[WC] Ag2CO3 in P21/m, #11, uniaxial strain ∥ [010]: -1.6% (remark: doubtful): hole effective mass (harmonic mean over directions) = 1.174 m_0
[PBEsol] PdPtSn8 in C222, #21, uniaxial strain ∥ [100]: -1.5%: density of electronic states g(E) within roughly 0.2 eV on either side of the Fermi level = 0.363 states/eV per atom, strain energy = 1.716 meV/atom, stress along the uniaxial loading direction (positive for tension) = -1.489 GPa
[r²SCAN] HfWO5 in Pmm2, #25, ε_biax = +1% in the (001) plane: longest center-to-vertex distance in the O coordination polyhedron = 2.147 Å, perpendicular strain ε_⊥ along the (001) normal = -0.337 %
[PBE+D3(BJ)] BiTe in R-3m, #166: K_0 = 50 GPa